Simulation summary

At the HSE06 level, C15H17N5O2 [P-1] shows a calculated direct gap Eg^dir of 4.64 eV and a calculated energy gap including spin-orbit interaction of 4.64 eV.
At the HSE06 level, NaTl2AgF8 [I-4m2] shows a calculated direct gap Eg^dir of 1.08 eV, a calculated energy gap including spin-orbit interaction of 0.94 eV and a calculated Eg^dir (with SOC) of 0.96 eV.
According to r2SCAN+rVV10, Cs2InP [Amm2] has a calculated direct gap Eg^dir of 0.49 eV.
At the r2SCAN level, Bi3ScCr2O12 [C2/c] shows a calculated direct gap Eg^dir of 2.18 eV and a calculated energy gap including spin-orbit interaction of 2.06 eV.
At the HSE06 level, BiMgGa2O6 [C2/c] shows a calculated direct gap Eg^dir of 0.89 eV and a calculated energy gap including spin-orbit interaction of 0.81 eV.
According to HSE06, KNa2HfF8 [P2/m] has a calculated direct gap Eg^dir of 4.23 eV and a calculated energy gap including spin-orbit interaction of 4.23 eV.
At the HSE06 level, Tl2Cr2GeS6 [C2/m] shows a calculated direct gap Eg^dir of 1.49 eV and a calculated energy gap including spin-orbit interaction of 1.33 eV.
According to HSE06, K3TlIn2Cl6 [C2/m] has a calculated direct gap Eg^dir of 3.94 eV, a calculated energy gap including spin-orbit interaction of 3.83 eV and a calculated Eg^dir (with SOC) of 3.86 eV.
According to r2SCAN+rVV10, C12H13IN2O4 [P21] has a calculated direct gap Eg^dir of 3.19 eV and a calculated energy gap including spin-orbit interaction of 2.78 eV.
At the HSE06 level, FrKAu2 [Amm2] shows a calculated direct gap Eg^dir of 0.29 eV and a calculated energy gap including spin-orbit interaction of 0.00 eV.
At the HSE06 level, Li2SbAsS4 [Imma] shows a calculated direct gap Eg^dir of 2.06 eV, a calculated energy gap including spin-orbit interaction of 1.63 eV and a calculated Eg^dir (with SOC) of 2.02 eV.
At the HSE06 level, C11H8BrNO3 [P-1] shows a calculated direct gap Eg^dir of 2.60 eV and a calculated energy gap including spin-orbit interaction of 2.59 eV.
According to HSE06, C14H16Cl2N2O6 [P-1] has a calculated direct gap Eg^dir of 2.49 eV and a calculated energy gap including spin-orbit interaction of 2.48 eV.
According to HSE06, Cs2TlNbS4 [C2/m] has a calculated direct gap Eg^dir of 3.19 eV, a calculated energy gap including spin-orbit interaction of 3.06 eV and a calculated Eg^dir (with SOC) of 3.16 eV.
At the r2SCAN+rVV10 level, Fr2US3 [C2/m] shows a calculated direct gap Eg^dir of 0.62 eV.
According to HSE06, strontium trisulfide [P-421m] has a calculated direct gap Eg^dir of 2.58 eV and a calculated energy gap including spin-orbit interaction of 2.57 eV.
According to HSE06, BaZn3In2O7 [P63mc] has a calculated direct gap Eg^dir of 2.67 eV and a calculated energy gap including spin-orbit interaction of 2.66 eV.
According to HSE06, FeVCl6 [C2/c] has a calculated direct gap Eg^dir of 2.48 eV.
According to HSE06, Na2InAlTe4 [I-4] has a calculated direct gap Eg^dir of 2.54 eV, a calculated energy gap including spin-orbit interaction of 2.34 eV and a calculated Eg^dir (with SOC) of 2.34 eV.
According to r2SCAN+U+rVV10, Cs2Co(CO3)2 [C2/m] has a calculated direct gap Eg^dir of 3.20 eV.
According to HSE06, C3H7N5O6 [P-1] has a calculated direct gap Eg^dir of 4.46 eV and a calculated energy gap including spin-orbit interaction of 4.42 eV.
At the HSE06 level, C6H3ClN2O5 [P21] shows a calculated direct gap Eg^dir of 2.67 eV and a calculated energy gap including spin-orbit interaction of 2.58 eV.
According to HSE06, C24H24FeN6O2Se2 [P-1] has a calculated direct gap Eg^dir of 2.41 eV.
According to HSE06, C20H14Cl2N2 [P-1] has a calculated direct gap Eg^dir of 4.49 eV and a calculated energy gap including spin-orbit interaction of 4.49 eV.
According to HSE06, AgCoScF6 [P-31c] has a calculated direct gap Eg^dir of 4.75 eV.
According to HSE06, Tl2RaS2 [R-3m] has a calculated direct gap Eg^dir of 2.30 eV, a calculated energy gap including spin-orbit interaction of 2.06 eV and a calculated Eg^dir (with SOC) of 2.06 eV.
According to HSE06, Sr2ScSb2 [Ibam] has a calculated direct gap Eg^dir of 0.76 eV and a calculated energy gap including spin-orbit interaction of 0.40 eV.
At the r2SCAN level, sodium hexanitrorhodate(III) [R-3m] shows a calculated direct gap Eg^dir of 3.01 eV.
At the HSE06 level, C14H15BrO [P21] shows a calculated direct gap Eg^dir of 4.25 eV and a calculated energy gap including spin-orbit interaction of 4.25 eV.
According to r2SCAN, Cs2CaH2F2 [I4/mmm] has a calculated direct gap Eg^dir of 3.95 eV.
According to HSE06, Rb3TlMn2Cl9 [P-3m1] has a calculated direct gap Eg^dir of 0.64 eV.
At the HSE06 level, potassium hexafluorogallate [P21/c] shows a calculated direct gap Eg^dir of 8.57 eV and a calculated energy gap including spin-orbit interaction of 8.49 eV.